Computed values

crystal, symmetry, case, theory, result, measured
ScZrTc4, P63mc, spin-orbit: if heavy, r2SCAN with the coupling to phonons, "r2SCAN electronic specific heat coefficient γ, including any spin-orbit correction 28.17 mJ/(mol K²)", -
Mg2CdV2O8, P21/c, temperature: 300, HSE, HSE06 κ_ph(300 K) along the crystallographic c axis from the Peierls–Boltzmann equation 2.27 W/(m K), -
Ca₃YbVO₅, Cm, -, r2SCAN+U, net magnetization 0.00 μ_B/atom, -
KGaAl₂SnP₄, R3m, -, HSE, calculated minimum direct energy gap 1.99 eV, -
Ag₂ZnSnO₄, P2/m, -, HSE, ΔE_f -1.04 eV per atom, -
TeSe₂, R-3m, -, HSE06+D3, high-frequency dielectric constant ε_∞ 17.03; lowest zone-center optical phonon frequency 43 1/cm; highest optical phonon frequency for q → 0 including the nonanalytic term 240 1/cm, -
Sc2VMoC4, R-3m, -, r²SCAN, shear modulus G 177 GPa; modulus of elasticity 428 GPa, -
ReGa₂Sn, P4₂/mnm, -, r2SCAN+rVV10, net magnetization 0.00 μ_B/atom, -
In8Sn2O15, C2/c, (113) surface, r²SCAN, surface energy 0.77 J/m^2, -
Ca₅Si₂N₆, C2/m, -, r²SCAN, net magnetization 0.00 μ_B/atom, -
MnAl3N4, P-43m, (331) surface, r²SCAN, surface energy 2.01 J/m^2, -
ordered NaSnBr₁.₅Cl₁.₅, R3, -, DD-r2SCANH with spin-orbit coupling, excess of the smallest direct bandgap over the fundamental bandgap at the DD-r2SCANH level 0.01 eV, -
Ti2InP, P63/mmc, (20-21) surface, r²SCAN, surface energy 1.27 J/m^2, -
Zn₇GaCrSn₃ON₁₁, Pmn2₁, -, MS2, density 6.15 g cm⁻³, -
BaSnGeSbAs, P4₂, "temperature: 300, bands: hse06, carriers: electrons, doping: 19", "AMSET without the carriers' screening of phonons (r2SCAN's bands fitted to HSE06's, with spin-orbit coupling)", "AMSET electron drift mobility at room temperature 118 cm2/V·s; AMSET-calculated n-type mobility at room temperature along the axis with the second-highest mobility 152 cm2/V·s; POP share of the total electron scattering rate at room temperature (pure crystal) 98 %; electron POP scattering rate at room temperature (undoped crystal) 48.4 per ps; electron mobility at n = 10¹⁹ cm⁻³ and 300 K (AMSET) 100 cm2/V·s; σ (AMSET, n_e = 10¹⁹ cm⁻³, T = 300 K) 161 S/cm", -
CsRb₈AuO, Cmcm, "wavelength: 633, thickness: 10", "r2SCAN, for the best-conducting or the mean polarisation", lowest plasmon energy (best-conducting or mean polarization) 2.59 eV, -
ordered PbZr₀.₅Ti₀.₅O₃, R3m, -, r2SCANh, calculated minimum direct energy gap 3.89 eV; calculated band gap with SOC 3.68 eV; density 8.04 g cm⁻³; ΔE vs. competing phases 34 meV atom⁻¹, -
LiZnP, F-43m, -, r²SCAN, density 3.69 g cm⁻³; ΔE vs. competing phases -132 meV atom⁻¹; atomisation energy per atom 2.80 eV per atom, -
Lu2PdSi3, P63/mmc, -, r²SCAN, density 8.27 g cm⁻³; ΔE vs. competing phases -28 meV atom⁻¹; atomisation energy per atom 5.32 eV per atom; DOS at E_F 0.27 per eV per atom, -
LiMnCrO₄, P4₁22, "double counting: fixed, bands: r2scan, kelvin: 600, wavelength: 633", r2SCAN+DMFT at 600 K with no U on the anions and a fixed double counting, reflectance at a wavelength of 633 nm from dynamical mean-field theory 21 %; DMFT absorption coefficient at 633 nm 3.2 per μm; E(α = 5 μm⁻¹) in DMFT (insulator) 1.1 eV; DMFT-calculated solar absorptivity of the insulator at a film thickness of 200 nm 68 %, -
MgBe₃S₄, I-42m, -, r²SCAN, density 2.29 g cm⁻³; ΔE vs. competing phases 68 meV atom⁻¹; atomisation energy per atom 4.38 eV per atom, -
Sr₃LaCo₂H₁₂, Pn-3m, -, r²SCAN, maximum on-site magnetic moment 0.97 Bohr magnetons; net magnetization 0.00 T; magnitude of the spin polarization at the Fermi level 0.00 %; magnetic energy difference ΔE = E_other − E_FM (lowest-energy other order) -22 meV per magnetic atom, -
CsKHfO₃, Pnma, -, r²SCAN, shear modulus G 21 GPa; modulus of elasticity 55 GPa, -
CaNiCo₂O₆, Cmcm, -, DD-r2SCANH, calculated VBM–CBM gap 2.65 eV, -
Si2C5, Pna21, -, r²SCAN, shear modulus G 15 GPa; modulus of elasticity 39 GPa, -
yttrium orthoscandate, P6₃cm, temperature: 300, r²SCAN, "largest principal value of the r2SCAN BTE lattice thermal conductivity tensor at room temperature 11.85 W/(m K); isotopically pure average lattice thermal conductivity at room temperature (r2SCAN, BTE) 11.68 W/(m K); four-phonon contribution to the total scattering rate of heat-carrying phonons at room temperature (BTE, r2SCAN) 3.3 %; MFP below which phonons contribute 50% of κ_lat at room temperature (r²SCAN, BTE) 68.9 nm; κ_L along a at room temperature (BTE, r2SCAN) 11.85 W/(m K); κ_lat,b (300 K, BTE, r2SCAN) 11.85 W/(m K)", "YScO3 (cubic sesquioxide, Ia-3): thermal conductivity 4.1 W/(m K) (single crystal, undoped)"
Be₁₅Cr₂O₁₈, P-31m, -, r2SCAN+U, density 3.40 g cm⁻³; ΔE vs. competing phases 45 meV atom⁻¹, -
KYMg₆Se₄S₄, P-3m1, temperature: 300, "Boltzmann equation in PET-MAD, on a structure that the potential relaxed and DFT didn't", "MLIP-BTE fraction of phonon thermal conductivity arising from intermode tunneling at room temperature 2.00 %; 4-phonon scattering normalised by total scattering for heat-transporting modes at room temperature (phonon Boltzmann equation, MLFF) 11.0 %; Λ at κ_cum/κ_L = 0.5 (MLP-based phonon BTE, 300 K) 29.9 nm; MLIP lattice thermal conductivity in the a direction at room temperature from the phonon BTE 10.87 W/(m K); lattice thermal conductivity κ_b at room temperature from BTE calculations with an ML potential 10.87 W/(m K); phonon thermal conductivity along the c axis at room temperature from the BTE with an ML potential 2.26 W/(m K)", -
Ba₂Ge, Pnma, (210) surface plane, r²SCAN, surface energy 0.54 J/m^2, -
BaTeF6, P21/c, -, G0W0@r2SCAN, "calculated E_g^dir (G0W0, no excitonic effects) 8.46 eV", -
Hf3ZrO8, I-42m, -, HSE06 with spin-orbit coupling, difference between the direct and fundamental band gaps (HSE06+SOC) 0.04 eV; HSE06 band gap reduction due to spin-orbit coupling 0.00 eV, -
LiNb₂O₄, P-3m1, -, r²SCAN, calculated VBM–CBM gap 0.00 eV, -